{"compound": "a 2-atom Zn cluster on bare β-Si3N4(0001)", "system": "lowest form found, unreacted with the surface", "method": "DFT-PBEsol", "remark": "the same calculation in r2SCAN+rVV10 missed its lab check; the intact adatom is only metastable; the surface is metastable, as it has a lower form; the flat form isn't level", "binding energy per atom against isolated adatoms (positive if bound) [eV]": -0.07, "energy to detach one atom as an isolated adatom [eV]": -0.13}
{"compound": "a 4-atom Zn cluster on bare InP(110)", "system": "lowest form found, unreacted with the surface", "method": "DFT-PBEsol", "remark": "the same calculation in r2SCAN+rVV10 missed its lab check; the intact adatom is only metastable; the flat form isn't level", "binding energy per atom against isolated adatoms (positive if bound) [eV]": 0.02}
{"compound": "6-atom W cluster adsorbed on Si(111) whose top Si atoms each carry one CH3", "system": "lowest-lying isomer found, unreacted with the support", "method": "HSE06+D3(BJ)//r²SCAN+rVV10", "remark": "the same calculation in r2SCAN+rVV10 missed its lab check; the intact adatom is only metastable; rests on an intact structure that is metastable against reacting with the surface; the program warned about an electronic state", "binding energy per atom against isolated adatoms (positive if bound) [eV]": 3.87}
{"compound": "Sb ad-cluster of 4 atoms on Ag(111)", "system": "lowest-lying isomer found, unreacted with the support", "method": "DFT-PBEsol", "remark": "the same calculation in r2SCAN+rVV10 missed its lab check", "binding energy per atom against isolated adatoms (positive if bound) [eV]": 0.45, "energy to detach one atom as an isolated adatom [eV]": 0.47, "binding energy per atom against free atoms (positive if bound) [eV]": 3.44, "energy to split into adsorbed clusters of 2 and 2 atoms [eV]": 0.84}
{"compound": "Zn_2/ZrN(100) (clean surface)", "system": "lowest-lying isomer found, unreacted with the support", "method": "DFT-PBEsol", "remark": "the same calculation in r2SCAN+rVV10 missed its lab check", "binding energy per atom against isolated adatoms (positive if bound) [eV]": 0.13, "energy to detach one atom as an isolated adatom [eV]": 0.26, "energy per atom relative to the bulk metal [eV]": 0.75, "binding energy per atom against free atoms (positive if bound) [eV]": 0.83}
{"compound": "Mg_2 cluster on 1L-MoTe2", "system": "lowest-lying isomer found, unreacted with the support", "method": "DFT-PBEsol", "remark": "the same calculation in r2SCAN+rVV10 missed its lab check; a cluster changed between flat and heaped in this method", "binding energy per atom against isolated adatoms (positive if bound) [eV]": 0.19, "energy to detach one atom as an isolated adatom [eV]": 0.38, "energy per atom relative to the bulk metal [eV]": 1.14, "binding energy per atom against free atoms (positive if bound) [eV]": 0.58}
{"compound": "4-atom magnesium cluster on oxygen-covered Ru(0001) (1/4 monolayer, hcp hollows, 2×2)", "system": "lowest-lying isomer found, unreacted with the support", "method": "DFT-PBEsol", "remark": "the same calculation in r2SCAN+rVV10 missed its lab check; a larger cell may hold a lower, longer shape; rests on an intact structure that is metastable against reacting with the surface", "binding energy per atom against isolated adatoms (positive if bound) [eV]": -0.05, "energy to detach one atom as an isolated adatom [eV]": -0.10, "energy per atom relative to the bulk metal [eV]": -0.59, "binding energy per atom against free atoms (positive if bound) [eV]": 2.31, "energy to split into adsorbed clusters of 2 and 2 atoms [eV]": -0.30}
{"compound": "a 4-atom Sn cluster on Rh(111)", "system": "lowest form found, unreacted with the surface", "method": "RPBE", "remark": "the same calculation in r2SCAN+rVV10 missed its lab check; the program warned about an electronic state", "binding energy per atom against isolated adatoms (positive if bound) [eV]": 0.05, "energy to detach one atom as an isolated adatom [eV]": 0.05, "binding energy per atom against free atoms (positive if bound) [eV]": 4.12, "energy to split into adsorbed clusters of 2 and 2 atoms [eV]": 0.03}
{"compound": "In_5/TiC(100) (clean surface)", "system": "lowest-lying isomer found, unreacted with the support", "method": "DFT-PBEsol", "remark": "the same calculation in r2SCAN+rVV10 missed its lab check; a larger cell may hold a lower, longer shape", "binding energy per atom against isolated adatoms (positive if bound) [eV]": 0.46, "energy to detach one atom as an isolated adatom [eV]": 0.63, "binding energy per atom against free atoms (positive if bound) [eV]": 2.74, "energy to split into adsorbed clusters of 3 and 2 atoms [eV]": 1.35}
{"compound": "2-atom Fe cluster on the bare, p(2×2)-reconstructed Ge(100) surface with buckled dimers", "system": "minimum-energy geometry found, adsorbate–surface reaction allowed", "method": "HSE06+D3(BJ)//r²SCAN+rVV10", "remark": "the same calculation in r2SCAN+rVV10 missed its lab check; may include a change of the surface itself; an atom lies within the surface; includes the cost of raising sunken adatoms to the surface; it reacts with the surface, and a lower structure may well be missing", "binding energy per atom against isolated adatoms (positive if bound) [eV]": -0.45}
{"compound": "a 4-atom Re cluster on bare WC(0001), ending in W", "system": "lowest form found, unreacted with the surface", "method": "DFT-PBEsol", "remark": "the same calculation in r2SCAN+rVV10 missed its lab check", "binding energy per atom against isolated adatoms (positive if bound) [eV]": 0.41, "energy to detach one atom as an isolated adatom [eV]": 1.00, "energy per atom relative to the bulk metal [eV]": 1.30, "binding energy per atom against free atoms (positive if bound) [eV]": 7.48, "energy to split into adsorbed clusters of 2 and 2 atoms [eV]": 1.65}
{"compound": "Mg_4 cluster on 1L-MoSe2", "system": "lowest-lying isomer found, unreacted with the support", "method": "DFT-PBEsol", "remark": "the same calculation in r2SCAN+rVV10 missed its lab check; a larger cell may hold a lower, longer shape", "binding energy per atom against isolated adatoms (positive if bound) [eV]": 0.38, "energy to detach one atom as an isolated adatom [eV]": 0.47, "energy per atom relative to the bulk metal [eV]": 0.90, "binding energy per atom against free atoms (positive if bound) [eV]": 0.81, "energy to split into adsorbed clusters of 2 and 2 atoms [eV]": 0.78}